Formula & Symmetry & Case & Method & Remark & Result & experimental value \\
\hline
rock-salt BaTe & No. 225 & -0.75% [110] uniaxial strain & DFT (LDA) & - & directionally averaged hole effective mass (harmonic mean) 0.333 mₑ; energy difference ΔE with respect to the unstrained lattice 0.264 meV per atom; σ (uniaxial, tension positive) -0.279 GPa & - \\
zinc-blende ZnS & F-43m & at 3 GPa & B3LYP & - & computed minimum direct band gap 3.800 eV & ZnS (zincblende, F-43m) at ambient pressure: band gap 3.68 eV (300 K) \\
anti-CdI2-type Ag2F & - & - & DFT-PBEsol & - & length of lattice vector a 2.944 Å; unit-cell parameter c 5.730 Å; volumetric mass density 9.064 g/cc; mean nearest-neighbour (NN) spacing 2.451 Å & a = 2.995, c = 5.712 Å (CdI2 type), density 8.57 g/cm³ \\
CdTe & - & -1.5% equibiaxial strain in (110) & DFT-HSE06 & - & computed minimum direct band gap 1.309 eV & CdTe (F-43m): band gap 1.4 eV (p-type electrode) \\
rock-salt MgSe & - & +1.5% [110] uniaxial strain & DFT-PBE & doubtful & electron band mass 0.29 mₑ & - \\
HfSiC2 & P3m1 & - & GLLB-SC & - & electron band mass 0.41 mₑ & - \\
L12 Al3Zr & - & - & PW91 & - & density of states N(E) averaged over approximately EF ± 0.2 eV 0.459 states/eV per atom & - \\
Ti2CS & No. 194 & - & RPBE & - & density of states N(E) averaged over approximately EF ± 0.2 eV 0.274 states/eV per atom & - \\
Al2ScN3 & No. 119 & -1% [110] uniaxial strain & DFT-PBEsol & - & computed minimum direct band gap 2.345 eV & - \\
alpha-MgH2 & P42/mnm & at 5 GPa & rev-vdW-DF2 & - & computed minimum direct band gap 4.969 eV & - \\
Al2NP & No. 166 & - & DFT-PBEsol & - & length of lattice vector a 3.145 Å; unit-cell parameter c 16.56 Å; volumetric mass density 3.476 g/cc; mean nearest-neighbour (NN) spacing 2.219 Å & - \\
Hf2Nb2C3 & No. 139 & - & SevenNet-0 (machine-learned potential) & - & lowest optical phonon frequency at Γ (imaginary shown as negative) 105.2 cm⁻¹ & - \\
ZnO & - & 2 GPa & DFT-PBEsol & - & length of lattice vector a 3.217 Å; unit-cell parameter c 5.193 Å; volumetric mass density 5.806 g/cc; mean nearest-neighbour (NN) spacing 1.961 Å; minimum first-shell distance around Zn 1.961 Å; longest Zn bond length in the first coordination shell 1.968 Å & ZnO (wurtzite, P63mc) at ambient pressure: a = 3.25, c = 5.213 Å (298 K); ZnO (zincite, P63mc) at ambient pressure: density 5.68 g/cm³ (specific gravity) \\
NbTa2CN2 & No. 156 & - & DFT-PBE & - & mean atomic volume 11.2 Å³ per atom & - \\
ScNi2Ga & Fm-3m & - & DFT-PBEsol & - & density of states N(E) averaged over approximately EF ± 0.2 eV 0.597 states/eV per atom; average electron speed at the Fermi level 4.762 10⁵ m/s; GH 54.37 GPa; E_VRH 145.3 GPa; C11 193.1 GPa; C12 125.2 GPa & - \\
TaNb & P4/nmm & - & PET-OMAD-S (machine-learned potential) & - & mean atomic volume 17.6 Å³ per atom & - \\